Compound & Symmetry & Case & Theory & Remark & Result \\
\hline
MgHg2SeTe2 & Cm & - & HSE & - & volume 33 Å³/atom \\
(11-20) AuCr4GeC2 surface & P-6m2, hexagonal & 7.2-Å-thick slab & r²SCAN & doubtful & DOS within ~0.2 eV of EF 0.636 states/eV per atom; spin polarisation in the vicinity of the Fermi level 32.65 %; maximum site-projected spin moment 3.023 μB \\
Zr2GaC & R3m & In substituting for Ga, 1 in 7 & r²SCAN & - & lattice parameter along the a axis 3.322 Å; lattice parameter c 21.66 Å; average bond length at the dopant site (13 nearest neighbors) 3.235 Å; lattice volume change on a per-atom basis 1.232 % \\
ScRuIn & - & (10-10) film, about 11 Å thick (on the ordered crystal's own axes) & GGA-PBEsol & - & WF 4.3 eV \\